Computed values

crystal  symmetry  functional  theoretical E$_{g}$ [eV]
Rb$_{2}$AgSe$_{2}$  I4/mmm  HSE  1.61
BaPbF$_{4}$  I4$_{1}$/amd  HSE  6.14